| Crystal | Space group | Method | Formation energy [eV per atom] |
|---|---|---|---|
| SnFeBa | P63/mmc | r²SCAN | -0.16 |
| AuBiCeSrO6 | Pm | GGA-PBEsol | -2.01 |
| ScCa2AsS2 | I4/mmm | r²SCAN | -2.10 |
| Pb2F3 | P4/nmm | r2SCAN+rVV10 | -2.14 |